DFT results

NaYbF4 (P1, No. 1) / r2SCAN meta-GGA / Js 0.17 T
CsPbMn2Cl8 (P-3, No. 147) / r2SCAN+U+rVV10 / Js 0.30 T
CsPtOsO6 (Imma, No. 74) / r2SCAN meta-GGA / Js 0.046 T / spin polarization of the density of states at the Fermi level -22 %
Fe3PtAs8 (P2/m, No. 10) / r2SCAN meta-GGA / Js 0.008 T / spin polarization of the density of states at the Fermi level -29 %
CsRbNpCl6 (P-31c, No. 163) / r2SCAN+rVV10 / Js 0.11 T
RbSrPuBr6 (P-31c, No. 163) / r2SCAN+rVV10 / Js 0.16 T
NaCeCdCl6 (P-31c) / r2SCAN+U / Js 0.046 T
FeRhCu (I4mm, No. 107) / r2SCAN meta-GGA / Js 1.22 T / spin polarization of the density of states at the Fermi level 78 %
Fe5Pt6Cu (Cmmm, No. 65) / r2SCAN meta-GGA / Js 1.31 T / spin polarization of the density of states at the Fermi level -45 %
Ca2CrHfO6 (P2_1/c, No. 14) / r2SCAN+U / Js 0.20 T
Mn3Fe9C4 (P1) / r2SCAN meta-GGA / Js 2.16 T / spin polarization of the density of states at the Fermi level -18 %
Ni3Pt7 (C2/m, No. 12) / r2SCAN meta-GGA / Js 0.40 T / spin polarization of the density of states at the Fermi level -30 %
Gd2ZnGa3 (Cm, No. 8) / r2SCAN meta-GGA / Js 1.47 T / spin polarization of the density of states at the Fermi level 30 %
PdO2 (P42/mnm) / r2SCAN meta-GGA / Js 0.049 T / spin polarization of the density of states at the Fermi level -29 %
MoPd12Ga3 (P4/mmm, No. 123) / r2SCAN meta-GGA / Js 0.026 T / spin polarization of the density of states at the Fermi level 14 %
ScAlV2O6 (P1, No. 1) / r2SCAN+U / Js 0.46 T
K2CeScSe4 (P2/m, No. 10) / r2SCAN+rVV10 / Js 0.051 T
Y3Cu (Pnma, No. 62) / r2SCAN meta-GGA / Js 0.067 T / spin polarization of the density of states at the Fermi level 5 %
Co4Zn9 (I-43m, No. 217) / r2SCAN meta-GGA / Js 0.44 T / spin polarization of the density of states at the Fermi level -24 %
Ti2CrSi2 (P4/mbm, No. 127) / r2SCAN meta-GGA / Js 0.086 T / spin polarization of the density of states at the Fermi level 14 %
Sc5Zr4Ag (P4/mmm, No. 123) / r2SCAN meta-GGA / Js 0.006 T / spin polarization of the density of states at the Fermi level 12 %
Cs3CaNp2O9 (P3m1, No. 156) / r2SCAN+U / Js 0.045 T
Fe2Al (C2/m, No. 12) / r2SCAN meta-GGA / Js 1.56 T / spin polarization of the density of states at the Fermi level -35 %
Fe2Ir (Cmcm, No. 63) / r2SCAN meta-GGA / Js 2.09 T / spin polarization of the density of states at the Fermi level -31 %